First-principles data

Q: What does r2SCAN give for ordered Hf₀.₂₅Zr₀.₇₅O₂ (P1̄, #2)?
A: The frequency of the highest polar LO mode is 805 cm⁻¹.

Task: estimate the r2SCAN + SOC result for InSbSe₂ (R3̄m, #166) (remark: The undoped crystal's own electrons and holes change the coefficient by 10 μV/K or more up to 10²⁰ per cm³ at 300 K, up to 10²⁰ at 600 K and up to 10²⁰ at 900 K, and the second set's often at heavier doping and lower temperature too. Those values hang on the overlap, and on giving electrons and holes the same relaxation time. r2SCAN can close a real gap. HSE06 gives these bands no gap).
Answer: intrinsic σ/τ at 300 K 19 ×10¹⁸ per Ω m s, intrinsic σ/τ at 600 K 29 ×10¹⁸ per Ω m s and intrinsic σ/τ at 900 K 45 ×10¹⁸ per Ω m s

Q: What does HSE06 give for Ca₃Si₉B₃₆C (R3m, #160)?
A: The ε∞ is 8.27, the refractive index is 2.88, the double refraction is 0.064, the sub-gap reflectivity R is 0.234 and the electronic polarizability is 83.2 Å³ per formula unit.

Q: What does r2SCAN+U give for barium cobalt ruthenium oxide (Ba₃CoRu₂O₉) (Cmcm, #63)?
A: The averaged Ba self-IFC is 90 N/m, the averaged Co self-IFC is 146 N/m, the averaged Ru self-IFC is 556 N/m and the averaged O self-IFC is 170 N/m.

Q: What does r2SCAN give for La2IrIn8 (P4/mmm)?
A: The rms thermal displacement of La atoms parallel to c at 298 K is 0.080 Å, the u_rms of La perpendicular to c at 298 K is 0.077 Å, the rms thermal displacement of Ir atoms parallel to c at 298 K is 0.088 Å, the u_rms of Ir perpendicular to c at 298 K is 0.075 Å, the rms thermal displacement of In atoms parallel to c at 298 K is 0.102 Å and the u_rms of In perpendicular to c at 298 K is 0.107 Å.

Q: What does r2SCAN + SOC give for electrons in SrSi2-type BaSi₂ (remark: The undoped crystal's own electrons and holes change the coefficient by 10 μV/K or more up to 10¹⁹ per cm³ at 300 K, up to 10²⁰ at 600 K and up to 10²¹ at 900 K, and the second set's often at heavier doping and lower temperature too. Those values, of which some even have their sign reversed, hang on the gap, and on giving electrons and holes the same relaxation time. r2SCAN usually makes a gap too narrow. HSE06 gives these bands a gap of 0.36 eV)?
A: The thermoelectric power (TEP) at 600 K with doping of 1e+18 per cubic centimetre is 130 uV/K, the thermoelectric power (TEP) at 600 K with doping of 1e+19 per cubic centimetre is 98 uV/K, the thermoelectric power (TEP) at 600 K with doping of 1e+20 per cubic centimetre is -179 uV/K and the thermoelectric power (TEP) at 600 K with doping of 1e+21 per cubic centimetre is -145 uV/K.

Task: estimate the HSE06 result for potassium rhodium fluoride (K₂RhF₆) (P3̄m1, #164).
Answer: ε∞ 2.35, refractive index 1.53, double refraction 0.030, sub-gap reflectivity R 0.044 and electronic polarizability 9.66 Å³ per formula unit

Q: What does r2SCAN give for copper silicide (Cu₃Si) (I4/mmm, #139)?
A: The average phonon frequency of the Cu atoms is 164 cm⁻¹ and the average phonon frequency of the Si atoms is 254 cm⁻¹.